Calculated properties

- Imma Zn2SnO4(011) [spinel (111)]/I-42d MgGeP2(100) interface: r2SCAN+rVV10 work of separation 2.24 J/m², shortest distance across 1.63 Å, interface dipole 1.37 eV
- Pnma YF3(010)/I4/mmm Ca4As2O(001) interface: r2SCAN+rVV10 work of separation 0.468 J/m², shortest distance across 2.32 Å, interface dipole 0.339 eV
- R-3m Sb(0001)/Pmna PdP2O6(210) interface: r2SCAN+rVV10 (remark: this method failed a lab check: work of separation) work of separation 0.853 J/m²
- Ia-3 La2O3(110) on P-43m Cu3TaSe4(110): r2SCAN+rVV10 work of separation 0.951 J/m², shortest distance across 1.86 Å, interface dipole -1.47 eV
- Fm-3m Pb(111)/R-3 Te4O9(0001) interface: r2SCAN+rVV10 (remark: this method failed a lab check: work of separation) work of separation 0.400 J/m²
- R-3m KLaS2(10-14)/Pm-3m Sr3BiN(110) interface: r2SCAN+rVV10 work of separation 0.680 J/m², shortest distance across 2.18 Å, interface dipole 0.904 eV
- P-3c1 Mg4Nb2O9(0001)/P6_3/mmc SrCuAs(0001) interface: r2SCAN+rVV10 work of separation 1.84 J/m², shortest distance across 2.43 Å
- Fm-3m NiSi2(111)/P6_3/mmc Mg(0001) interface: r2SCAN+rVV10 work of separation 1.66 J/m², shortest distance across 2.58 Å, contact potential 0.758 eV
- Fm-3m HoTe(100) on Fm-3m InTe(100): r2SCAN+rVV10 work of separation 1.54 J/m², shortest distance across 3.11 Å, contact potential -1.24 eV
- double-layer CaHI: r2SCAN+rVV10 work of separation 0.237 J/m², shear stiffness 15.8 GPa/nm, gap between the layers' outermost nuclei 3.22 Å
- Pnma TiSi(210) on Fd-3m MgCu2(100): r2SCAN+rVV10 work of separation 2.69 J/m², shortest distance across 2.39 Å, contact potential 0.165 eV
- R-3m NaInS2(10-14) on Pca21 CoAsS(100), fit 2: r2SCAN+rVV10 work of separation 0.817 J/m², shortest distance across 2.47 Å, interface dipole -0.790 eV
- Fm-3m SrS(100)/F-43m CdS(100) interface, fit 2: r2SCAN+rVV10 work of separation 0.783 J/m², shortest distance across 2.61 Å, interface dipole -1.32 eV
- Fm-3m Au(100)/Fm-3m LaTe(100) interface: r2SCAN+rVV10 work of separation 1.85 J/m², shortest distance across 2.89 Å, contact potential 2.42 eV
- P42/mnm IrO2(110) on I4/mmm K2HgO2(001): r2SCAN+rVV10 (remark: this method failed a lab check: work of separation) work of separation 0.552 J/m²
- Fm-3m Au(110)/I-42d MgSiAs2(101) interface: r2SCAN+rVV10 (remark: this method failed a lab check: work of separation) work of separation 1.72 J/m²
- P6_3/mmc WSe2(0001)/F-43m InP(111)B interface, fit 2: r2SCAN+rVV10 work of separation 0.356 J/m², shortest distance across 3.08 Å, interface dipole -0.528 eV
- P-4m2 Ga2AsP(100) [zincblende (110)] on R-3m Ba2PCl(10-14): r2SCAN+rVV10 work of separation 0.821 J/m², shortest distance across 2.18 Å, interface dipole 2.03 eV
- P63/mmc Ru(10-10) on Cmcm TiSi2(001): r2SCAN+rVV10 work of separation 5.12 J/m², shortest distance across 2.31 Å, contact potential 0.279 eV
- Fm-3m Cu(100) on P-1 CaGe2O5(10-1): r2SCAN+rVV10 (remark: this method failed a lab check: work of separation) work of separation 1.66 J/m²
- I-42m Cu2ZnGeS4(001)/Cmce Bi2TeO6(010) interface: r2SCAN+rVV10 work of separation 0.633 J/m², shortest distance across 2.09 Å, interface dipole -0.888 eV
- R-3m RbLuSe2(10-11) on I-42d CuGaSe2(110): r2SCAN+rVV10 work of separation 0.194 J/m², shortest distance across 3.36 Å, interface dipole -0.734 eV
- P6_3mc AlN(11-20)/R-3m KDyS2(10-14) interface: r2SCAN+rVV10 work of separation 0.875 J/m², shortest distance across 2.33 Å, interface dipole 0.831 eV
- Im-3m Ta(100)/Cmcm MgTi2O5(001) interface: r2SCAN+rVV10 (remark: this method failed a lab check: work of separation) work of separation 2.40 J/m²
- Fm-3m Au(111)/R-3m Bi(0001) interface, fit 2: r2SCAN+rVV10 work of separation 1.12 J/m², shortest distance across 2.76 Å, contact potential 1.05 eV
- I4/mmm ZrAl3(001) on I4/m Zr5Te4(110): r2SCAN+rVV10 work of separation 1.74 J/m², shortest distance across 2.81 Å, contact potential 0.658 eV
- Pnma LaRhO3(001)/Cmc2_1 BaMgF4(010) interface: r2SCAN+rVV10 work of separation 1.06 J/m², shortest distance across 2.49 Å, interface dipole -0.0673 eV
- Immm CsS(011)/Pna2_1 CdP2(110) interface: r2SCAN+rVV10 work of separation 0.553 J/m², shortest distance across 2.63 Å, interface dipole -2.25 eV
- P6_3mc ZnO(10-10)/R-3c TeO3(01-12) interface: r2SCAN+rVV10 work of separation 1.82 J/m², shortest distance across 1.89 Å, interface dipole -2.33 eV
- Fm-3m Pb(111) on Fm-3m Rb2SnCl6(111): r2SCAN+rVV10 (remark: this method failed a lab check: work of separation) work of separation 0.291 J/m²
- P-62m NaO(0001)/R-3 CrBr3(0001) interface: r2SCAN+rVV10 work of separation 0.298 J/m², shortest distance across 2.89 Å, interface dipole -1.89 eV
- C2 Ni5Ge3(001)/F-43m BP(111)B interface: r2SCAN+rVV10 (remark: this method failed a lab check: work of separation) work of separation 3.21 J/m²